Simulation summary

According to transition-state theory on rev-vdW-DF2//r2SCAN+rVV10, the reaction MeSH → SMe* + H* (by S-H scission; MeSH = methanethiol) on clean Cu(111) (0.88 nm² supercell, gas pressure 10 Pa) (remark: this method missed its lab check on sticking probabilities; assumes that the H is carried off) has a base-10 logarithm of the per-site net rate in s⁻¹ at 150 °C, assuming no competing reactions of 4.2, a base-10 logarithm of the per-site net rate in s⁻¹ at 250 °C, assuming no competing reactions of 3.7, a base-10 logarithm of the per-site net rate in s⁻¹ at 350 °C, assuming no competing reactions of 3.4 and a base-10 logarithm of the per-site net rate in s⁻¹ at 450 °C, assuming no competing reactions of 3.2. According to transition-state theory on optB88-vdW//r2SCAN+rVV10, the reaction [C4H9O3P]H* + MoF6 → [C4H9O3P]MoF5* + HF at a full inhibitor layer of butylphosphonic acid (bound by BuPO3H2 + OH* → PC4H10O3* + H2O; 3.4 per nm²), less one molecule per cell, on amorphous SiO₂ with 4.1 OH/nm² (1.45 nm² supercell, gas pressure 10 Pa) (remark: not checked against measurements; a higher saddle may lie on the way; from a constrained structure, not a true saddle; one patch of a glass that a learned potential made; the products lie above the transition state; the separated products may be too high; the slab has a lower form; the top may be a constrained point on the way into the layer; with estimated vibrations) has a base-10 logarithm of the per-site net rate in s⁻¹ at 250 °C, assuming no competing reactions of 1.4, a base-10 logarithm of the per-site net rate in s⁻¹ at 400 °C, assuming no competing reactions of 0.9 and a base-10 logarithm of the per-site net rate in s⁻¹ at 550 °C, assuming no competing reactions of 0.6. According to transition-state theory on HSE06-D3(BJ)//r2SCAN+rVV10, the reaction O-H* + MoCl5 → O-MoCl4* + HCl at a full inhibitor layer of butylphosphonic acid (bound by BuPO3H2 + OH* → PC4H10O3* + H2O; 5.4 per nm²), less one molecule per cell, on amorphous Al₂O₃ with 7.2 OH/nm² (1.11 nm² supercell, gas pressure 10 Pa) (remark: not checked against measurements; from a constrained structure, not a true saddle; one patch of a glass that a learned potential made; the reference layer relaxed to a lower form; the slab has a lower form; the true top may be higher; with estimated vibrations) has a base-10 logarithm of the per-site net rate in s⁻¹ at 250 °C, assuming no competing reactions of -15.4, a base-10 logarithm of the per-site net rate in s⁻¹ at 400 °C, assuming no competing reactions of -12.5 and a base-10 logarithm of the per-site net rate in s⁻¹ at 550 °C, assuming no competing reactions of -10.6. At the transition-state theory on HSE06-D3(BJ)//r2SCAN+rVV10 level, the reaction O-H* + HfCp(NMe2)3 → O-Hf(C5H5)(NMe2)2* + HNMe2 (HfCp(NMe2)3 = (cyclopentadienyl)tris(dimethylamido)hafnium) at a full inhibitor layer of butanethiol (bound by BuSH + OH* → C4H9S* + H2O; 3.3 per nm²), less one molecule per cell, on amorphous HfO₂ with 6.7 OH/nm² (1.19 nm² supercell, gas pressure 10 Pa) (remark: not checked against measurements; an unconfirmed saddle; one patch of a glass that a learned potential made; the separated products may be too high; with estimated vibrations) shows a base-10 logarithm of the per-site net rate in s⁻¹ at 150 °C, assuming no competing reactions of 3.8, a base-10 logarithm of the per-site net rate in s⁻¹ at 250 °C, assuming no competing reactions of 1.9 and a base-10 logarithm of the per-site net rate in s⁻¹ at 350 °C, assuming no competing reactions of 0.5. According to transition-state theory on optB88-vdW//r2SCAN+rVV10, the reaction [C5H4N]* + Mo(CO)6 → [C5H4N]Mo(CO)5* + CO at a full inhibitor layer of pyridine (bound by pyridine → C5H4N* + ½ H2; 4.7 per nm²), less one molecule per cell, on bare W(110) (1.48 nm² cell, gas at 10 Pa) (remark: not checked against measurements; from a constrained structure, not a true saddle; other bonds change too; the top may be a constrained point on the way into the layer; with estimated vibrations) has a base-10 logarithm of the per-site net rate in s⁻¹ at 150 °C, assuming no competing reactions of -12.2, a base-10 logarithm of the per-site net rate in s⁻¹ at 250 °C, assuming no competing reactions of -10.3 and a base-10 logarithm of the per-site net rate in s⁻¹ at 350 °C, assuming no competing reactions of -9.0. At the transition-state theory on rev-vdW-DF2//r2SCAN+rVV10 level, the reaction HfCl4 → HfCl3* + Cl* at a full inhibitor layer of HCOOH (bound by HCOOH → CHO2* + ½ H2; 7.6 per nm²), less one molecule per cell, on clean Ru(0001) (1.57 nm² supercell, gas pressure 10 Pa) (remark: not checked against measurements; a lower path may exist; from a constrained structure, not a true saddle; the inhibitors move aside, over an unknown barrier; the product can fall back, so it assumes a further step that takes 1 s; the top may be a constrained point on the way into the layer; with estimated vibrations) shows a base-10 logarithm of the per-site net rate in s⁻¹ at 150 °C, assuming no competing reactions of -14.5, a base-10 logarithm of the per-site net rate in s⁻¹ at 250 °C, assuming no competing reactions of -11.7 and a base-10 logarithm of the per-site net rate in s⁻¹ at 350 °C, assuming no competing reactions of -10.6. At the transition-state theory on r2SCAN+rVV10 level, the reaction Ru(tmm)(CO)3 → Ru(tmm)(CO)2* + CO (Ru(tmm)(CO)3 = tricarbonyl(trimethylenemethane)ruthenium) at a full inhibitor layer of 2,2,6,6-tetramethyl-3,5-heptanedione (enol) (bound by Hthd + NH2* → C11H19O2* + NH3; 1.7 per nm²) on amorphous Si₃N₄, surface groups: 4.3 NH₂/nm² + 4.3 NH/nm² (1.16 nm² supercell, gas pressure 10 Pa) (remark: not checked against measurements; from a constrained structure, not a true saddle; its edge-sharing tetrahedra may be unusually reactive; one patch of a glass that a learned potential made; the final products' energy is unknown; the slab has a lower form; with estimated vibrations) shows a base-10 logarithm of the per-site net rate in s⁻¹ at 150 °C, assuming no competing reactions of -55.7, a base-10 logarithm of the per-site net rate in s⁻¹ at 250 °C, assuming no competing reactions of -45.1 and a base-10 logarithm of the per-site net rate in s⁻¹ at 350 °C, assuming no competing reactions of -37.8. At the transition-state theory on optB88-vdW//r2SCAN+rVV10 level, the reaction Hf(NEtMe)4 → Hf(NEtMe)3* + NEtMe* (Hf(NEtMe)4 = tetrakis(ethylmethylamido)hafnium) on bare Mo(110) (1.12 nm² cell, gas at 10 Pa) (remark: r2SCAN+rVV10 missed its lab check on sticking probabilities; an unconfirmed saddle; crowded by its periodic images; the product can fall back, so it assumes a further step that takes 1 s; with estimated vibrations) shows a base-10 logarithm of the per-site net rate in s⁻¹ at 150 °C, assuming no competing reactions of -0.8, a base-10 logarithm of the per-site net rate in s⁻¹ at 250 °C, assuming no competing reactions of -0.7, a base-10 logarithm of the per-site net rate in s⁻¹ at 350 °C, assuming no competing reactions of -0.7 and a base-10 logarithm of the per-site net rate in s⁻¹ at 450 °C, assuming no competing reactions of -0.6. At the transition-state theory on rev-vdW-DF2//r2SCAN+rVV10 level, the reaction MeSO3H → O3SMe* + H* (by O-H scission, with the H going to the surface's N; MeSO3H = methanesulfonic acid) on pristine (100) surface of TiN (1.16 nm² supercell, gas pressure 10 Pa) (remark: this method missed its lab check on sticking probabilities; its electronic state is in doubt; no saddle was found; the product can fall back, so it assumes a further step that takes 1 s) shows a base-10 logarithm of the per-site net rate in s⁻¹ at 150 °C, assuming no competing reactions of 4.4, a base-10 logarithm of the per-site net rate in s⁻¹ at 250 °C, assuming no competing reactions of 4.4, a base-10 logarithm of the per-site net rate in s⁻¹ at 350 °C, assuming no competing reactions of 2.9 and a base-10 logarithm of the per-site net rate in s⁻¹ at 450 °C, assuming no competing reactions of 0.6. At the transition-state theory on rev-vdW-DF2//r2SCAN+rVV10 level, the reaction O-[C3H9Si]* + Hf(NMe2)4 → O-Hf(NMe2)3* + [C3H9Si]NMe2 (Hf(NMe2)4 = tetrakis(dimethylamido)hafnium) at a full inhibitor layer of (dimethylamino)trimethylsilane (bound by SiMe3(NMe2) + H* → SiC3H9* + C2H7N; 2.7 per nm²) on amorphous MoO₃ with 4.1 × 10¹⁴ OH/cm² (model of Mo native oxide) (1.46 nm² supercell, gas pressure 10 Pa) (remark: not checked against measurements; a structure isn't fully relaxed; from a constrained structure, not a true saddle; its electronic state is in doubt; one patch of a glass that a learned potential made; with estimated vibrations) shows a base-10 logarithm of the per-site net rate in s⁻¹ at 150 °C, assuming no competing reactions of -24.0, a base-10 logarithm of the per-site net rate in s⁻¹ at 250 °C, assuming no competing reactions of -20.1 and a base-10 logarithm of the per-site net rate in s⁻¹ at 350 °C, assuming no competing reactions of -17.4. According to transition-state theory on optB88-vdW//r2SCAN+rVV10, the reaction [C6H6N]* + Ru(tmm)(CO)3 → [C6H6N]Ru(tmm)(CO)2* + CO (Ru(tmm)(CO)3 = tricarbonyl(trimethylenemethane)ruthenium) at a full inhibitor layer of aniline (bound by aniline + OH* → C6H6N* + H2O; 2.7 per nm²), less one molecule per cell, on amorphous TiO₂ with 4.1 OH/nm² (1.46 nm² supercell, gas pressure 10 Pa) (remark: not checked against measurements; from a constrained structure, not a true saddle; one patch of a glass that a learned potential made; with estimated vibrations) has a base-10 logarithm of the per-site net rate in s⁻¹ at 150 °C, assuming no competing reactions of -12.7, a base-10 logarithm of the per-site net rate in s⁻¹ at 250 °C, assuming no competing reactions of -10.4 and a base-10 logarithm of the per-site net rate in s⁻¹ at 350 °C, assuming no competing reactions of -8.9. At the transition-state theory on r2SCAN+rVV10 level, the reaction O-H* + HfCp2Me2 → O-Hf(C5H5)Me2* + CpH (HfCp2Me2 = bis(cyclopentadienyl)dimethylhafnium) on hydroxylated (1̄11) surface of monoclinic ZrO₂, with 4.5 bridging OH groups per nm² (1.33 nm² supercell, gas pressure 10 Pa) (remark: this method missed its lab check on sticking probabilities; a lower path may exist; includes a rearrangement of the surface; with estimated vibrations) shows a base-10 logarithm of the per-site net rate in s⁻¹ at 150 °C, assuming no competing reactions of 1.6, a base-10 logarithm of the per-site net rate in s⁻¹ at 250 °C, assuming no competing reactions of 0.9, a base-10 logarithm of the per-site net rate in s⁻¹ at 350 °C, assuming no competing reactions of 0.4 and a base-10 logarithm of the per-site net rate in s⁻¹ at 450 °C, assuming no competing reactions of 0.1. At the transition-state theory on rev-vdW-DF2//r2SCAN+rVV10 level, the reaction C4H10O3P* + H2 → BuPO3H2 + H* at a full inhibitor layer of butylphosphonic acid (bound by BuPO3H2 + OH* → PC4H10O3* + H2O; 5.6 per nm²) on Cu₂O(100) with bridging OH at an areal density of 5.6/nm², standing in for copper's native oxide (1.43 nm² supercell, gas pressure 10 Pa) (remark: r2SCAN+rVV10 missed its lab check on layers' densities and losses; a higher saddle may lie on the way; a lower path may exist) shows a base-10 logarithm of the per-site net rate in s⁻¹ at 150 °C, assuming no competing reactions of -14.8, a base-10 logarithm of the per-site net rate in s⁻¹ at 250 °C, assuming no competing reactions of -11.4, a base-10 logarithm of the per-site net rate in s⁻¹ at 350 °C, assuming no competing reactions of -9.1 and a base-10 logarithm of the per-site net rate in s⁻¹ at 450 °C, assuming no competing reactions of -7.4.